Calculated properties

At the HSE06 level, B substituting for C (BC) in dititanium carbide (Ti₂C) (#141) (site fraction 1/8) shows a density of states within about 0.4 eV of the Fermi level of 0.376 states/eV per atom.